Calculated properties

DD-RSH-CAM run on cubic Y₂O₃ in Ia-3, cubic, F at an interstitial site finished: F–Y nearest-neighbour bond length for charge -1 = 2.33 Å